First-principles data

- PbGe7 (P-43m): r²SCAN+rVV10 net magnetic moment 0.00 μB per atom
- triclinic Cd3W(H2PO3)8·4H2O (P1, no. 1): r²SCAN+rVV10 (remark: the magnetic order is undecided) net magnetic moment 0.03 μB per atom
- CaCl2-type CaBr2 (Pnnm, no. 58): r²SCAN+rVV10 net magnetic moment 0.00 μB per atom
- YMnSi (P4/nmm): r²SCAN+rVV10 net magnetic moment 0.00 μB per atom
- Zr2Ir (Pnma): r2SCAN net magnetic moment 0.00 μB per atom
- L12 ScPt3: PBEsol net magnetic moment 0.00 μB per atom
- Pd2TlPb3 (Fmm2): r2SCAN net magnetic moment 0.00 μB per atom
- monoclinic La3CoGe3 (C2/m, no. 12): r2SCAN net magnetic moment 0.00 μB per atom